Simulation summary

bare anatase-phase TiO2 (101) substrate, surface Ti atom (bonded to 5 O, and to N of the adsorbate; 0.4 Å below the adsorbate-free surface's top heavy atom) beside the adsorbed product of the step SiH3* → SiH2* + H* (earlier: SiH3(NiPr2) dissociates at its bond to NiPr2), coverage 0.86 per nm² by PBEsol ΔSCF on r²SCAN+rVV10 geometries (remark: its lab check passed, but had no case like this; the product may have lower forms; less sure for a transition metal in a compound) => Ti 2p3/2 binding energy shift relative to the substrate peak -0.58 eV
pristine TiN(100), Ti atom (in C9H21O3Ti; bonded to 3 O, and to N of the surface) of the adsorbed product of the step Ti(OiPr)4 → Ti(OiPr)3* + OiPr*, coverage 0.86 per nm² by PBEsol ΔSCF on r²SCAN+rVV10 geometries (remark: not checked against measurements; not fully relaxed in its magnetic state; the product may have lower forms; less sure for a transition metal in a compound) => core-level Ti 2p3/2 binding-energy shift (relative to Ti bonded to 4 O in gaseous Ti(OiPr)4, after adding the adsorbate-free surface's work function) -4.27 eV
bare, unpassivated (001) surface of the C54 polymorph of TiSi2, surface Ti atom (bonded to 8 Si, and to S of the adsorbate; level with the adsorbate-free surface's top heavy atom) beside reacted SO2 (split into 2 × O (on Si and Ti) and S (on Si and Ti)), coverage 0.64 per nm² by PBEsol ΔSCF on r²SCAN+rVV10 geometries (remark: its lab check passed, but had no case like this; the thin slab distorts; the surface is metastable, as it has a lower form; other products may be lower) => Ti 2p3/2 binding energy shift relative to the substrate peak 0.56 eV